Simulation summary

Compound; Space group; Theory; Volume [Å³ per atom]
SnPbSi4Ge6; No. 5; GFN1-xTB (tight binding); 25.2